{"formula": "Pt impurity at the (11-22) symmetric tilt boundary with [1-100] tilt axis in hexagonal close-packed Ru", "case": "area per solute atom of 0.95 nm²", "xc": "RPBE", "remark": "the same calculation in r2SCAN missed its lab check", "segregation energy from a substitutional site in bulk Ru (negative if bound) (most stable site) [eV]": -0.17}
{"formula": "α-In2Se3-type monolayer of In2Se2Te (Se-In-Se-In-Te from the bottom)", "case": "polar form taken as the one with the 4-coordinated metal below, here a different polar stacking, AbBaC, at that form's lattice constant", "xc": "r2SCAN+rVV10", "remark": "not checked against measurements; rough, as the gap is nearly or fully closed", "energy relative to the polar form [meV per 5-atom cell]": 8.15}
{"formula": "amorphous gallium zinc oxide with an atomic Ga:Zn ratio of 1:2", "case": "O atom (bonded to 4 Zn; 2.60 Å from the defect) at an O vacancy (charge +2; the missing O was bonded to 1 Ga and 2 Zn; nearest metals Zn at 1.9 Å, Ga at 2.2 Å, Zn at 2.6 Å, Ga at 3.2 Å and Ga at 3.9 Å)", "xc": "HSE06 on r2SCAN geometries", "remark": "such values missed their lab check; a learned potential made the glass; includes a lasting rearrangement of the glass", "quadrupole coupling C_Q of ¹⁷O [MHz]": 5.21}
{"formula": "a-InGaZnO4 (cooling rate 3 K/ps)", "case": "O atom (bonded to 3 In; 2.83 Å from the defect) at interstitial H (charge +1; as a hydroxyl; nearest metals Ga at 2.5 Å, In at 2.7 Å, Ga at 2.9 Å, In at 3.1 Å and Zn at 3.1 Å)", "xc": "HSE06 on r2SCAN geometries", "remark": "such values missed their lab check; a learned potential made the glass", "quadrupole coupling C_Q of ¹⁷O [MHz]": 4.87}